Calculated properties

r2SCAN on HSE06 geometries run on rutile TiO2 (P42/mnm), F on O's site next to F on O's site, charge +1, spin 1/2, about C1 symmetry, nucleus: Ti with 6 O at 2.01 to 2.04 Å, with the most spin (remark: hardly checked against measurements for such a metal; this charge is never the stable one; much of the isotropic part may be the PAW potential's error; the orbital term is left out, and may be large; in a test radical the isotropic part was over 25% off the all-electron value) finished: isotropic ⁴⁷Ti hyperfine coupling a = 8.74 MHz
PBEsol on HSE06 geometries run on monoclinic HfO2 (P21/c), complex of Hf-site Ti and Hf-site Ca (TiHf–CaHf), charge -1, spin 1/2, about C1 symmetry, nucleus: Ti with 6 O at 1.84 to 2.16 Å, part of the defect, 2.78 Å from the atom with the most spin (remark: transition-metal guests' couplings missed their lab check; this charge is never the stable one) finished: isotropic ⁴⁷Ti hyperfine coupling a = 1.53 MHz, axial ⁴⁷Ti hyperfine coupling b (A∥ = a + 2b) = 0.17 MHz
DD-PBE0 on HSE06 geometries run on tetragonal SrTiO3 (I4/mcm), Ti-site Re (ReTi), charge +2, spin 1/2, about C1 symmetry, nucleus: Ti with 6 O at 1.89 to 2.01 Å, 3.95 Å from the atom with the most spin (remark: hardly checked against measurements for such a metal; some of the distortion may be the host's own) finished: isotropic ⁴⁷Ti hyperfine coupling a = 1.30 MHz, axial ⁴⁷Ti hyperfine coupling b (A∥ = a + 2b) = 0.26 MHz
PBEsol on HSE06 geometries run on wurtzite AlN (P63mc), Ga on Al's site next to Ti on Al's site, charge 0, spin 1/2, about C1 symmetry, nucleus: Ti with 4 N at 1.96 to 2.05 Å, part of the defect and with the most spin (remark: transition-metal guests' couplings missed their lab check; much of the isotropic part may be the PAW potential's error; the orbital term is left out, and may be large) finished: isotropic ⁴⁷Ti hyperfine coupling a = 26.6 MHz